TlAu<sub>2</sub>PO<sub>4</sub> (I-42m), in the KAu<sub>2</sub>PO<sub>4</sub> lattice by DFT (r2SCAN) -> mean distance to the nearest neighbour 1.907 Å, mean distance from the Tl site to its 18 nearest neighbours 3.161 Å
Cd<sub>8</sub>SeTe<sub>7</sub> (Pmm2) by hybrid DFT (HSE06) -> energy of formation -0.62 eV per atom
Al6N3P2As (Pmm2) by DFT (r2SCAN) -> density of states within about 0.4 eV of the Fermi level 0.131 states/eV per atom
B5PN2Sb2 (I-4m2) by PET-OMAD-S (machine-learned potential) -> bulk modulus 175 GPa
cesium lead telluride Cs<sub>2</sub>PbTe<sub>2</sub> (Ibam), -1.2% (001) biaxial strain by hybrid DFT (HSE06) -> calculated band gap 2.12 eV
Ca3W2N6 (I4/mmm), +2% biaxial strain in the (001) plane by DFT (PBEsol) -> volume 13.7 Å³ per atom
Ti<sub>2</sub>Rh<sub>2</sub>Co<sub>2</sub>ZnAl (Fmm2) by DFT (LDA) (remark: doubtful: it includes the strain energy of another functional's geometry) -> energy of formation -0.65 eV per atom
barium niobium oxide BaNb<sub>2</sub>O<sub>6</sub> (Pmma), (001)-plane biaxial strain: +2.4%, cell clamped out of plane by DFT (r2SCAN) -> mean distance to the nearest neighbour 2.071 Å, shortest distance from Ba to its first shell of neighbours 2.848 Å, longest distance from Ba to its first shell of neighbours 2.964 Å